{"compound": "TlSbF6", "space_group": "R-3, No. 148", "method": "r2SCAN", "net magnetization [μ_B/atom]": 0.00}
{"compound": "CaBiO2Cl", "space_group": "P21/m, No. 11", "method": "r²SCAN+rVV10", "shear modulus μ [GPa]": 19, "Young's modulus [GPa]": 49}
{"compound": "Sc4Se5S", "space_group": "C2/m, No. 12", "method": "r2SCAN", "formation energy from the elements [eV per atom]": -1.92}
{"compound": "ZnGaAlO4", "space_group": "P4122, No. 91", "method": "r2SCAN", "formation energy from the elements [eV per atom]": -2.45}